According to r²SCAN+SOC, a (0001) slab of HfGe<sub>2</sub> (hafnium digermanide) in #180 (7.0 Å thick) (remark: doubtful: it includes the strain energy of another functional's geometry) has a surface energy of 1.66 J/m2. According to DFT (PBEsol), the (110) surface of Ge3Se4 in C2/m (14.3 Å film) has a mean distance to the nearest neighbour of 2.486 Å, a distance between the film's outermost nuclei of 13.29 Å and a shortest distance between two atoms of 2.396 Å. At the HSE06 hybrid DFT level, a Ta-on-Ge substitution in Cu2 Ge1 O4 in #70 (1 of 4 replaced) (remark: not the ground state) shows a calculated widest gap near the Fermi level of 2.535 eV, a calculated gap between filled and empty levels of 0.000 eV, a net spin moment of the cell of 7 μB and a largest spin moment on one atom of 0.664 μB. At the MS-B86bl level, a (1 1 0) slab of V-Pd-Au compound VPd<sub>2</sub>Au<sub>2</sub> in #139 (5.9 Å thick) shows a work function of 4.76 eV.